SOGGA run on RhCo₄ (I4/m, No. 87) (remark: doubtful: it includes the strain energy of another functional's geometry) finished: ΔH_f = 0.06 eV/atom